HISS run on Ga5NP3As (space group R3m), (11-20) surface, 3.8 Å film finished: computed smallest direct gap = 3.243 eV
HISS run on InGa3BP5 (space group R3m), (11-20) surface, 3.8 Å film finished: computed smallest direct gap = 2.651 eV
GW (G0W0 from PBEsol) run on Ca2MgS3 (space group Immm) finished: computed smallest direct gap = 4.505 eV
optB88-vdW run on Al2B2N3As (space group Cm), (010) surface, 5.3 Å thin film finished: computed smallest direct gap = 1.890 eV
r2SCAN run on zinc carbodiimide (ZnCN2) (space group I-42d), (110) surface, 12.4 Å thin film finished: computed smallest direct gap = 3.900 eV
HSEsol run on TlInF3 (space group C2/m), (110) surface, 8.4 Å thin film finished: computed smallest direct gap = 3.772 eV
PBEsol run on KTlAu2Te2 (space group P-3m1), (11-20) surface, 9.3 Å thin film finished: computed smallest direct gap = 1.229 eV
HSE12 run on cesium dibromoiodate(I) (CsIBr2) (space group R-3m) finished: computed smallest direct gap = 3.684 eV